Compound; Space group; Method; E_form [eV per atom]
Cu₂CdGeSe₃Te; Cm, no. 8; MACE-MPA-0 (machine-learned potential); -0.3